Computed values

Crystal  System  Method  Remark  Result
N at the Rh(111)/N-terminated TiN(111) coincidence interface  1 solute per 1.00 nm², 16:13 surface unit cell match, twist angle 13.9°, TiN strain -0.4% and -0.4%  r2SCAN  not checked against measurements; an idealized interface, with no sites tried inside the TiN; the host has moments that may be an artifact  free-surface segregation energy from an interstitial site in bulk Rh (negative if bound) (solute on the Rh fracture surface) -2.23 eV
fcc Rh Σ3(111)[1-10] symmetrical tilt grain boundary with H solute  one segregated atom for every 0.75 nm² of boundary  r2SCAN  not checked against measurements; the host has moments that may be an artifact  free-surface segregation energy from an interstitial site in bulk Rh (negative if bound) (solute at its most stable site on either fracture surface) -0.87 eV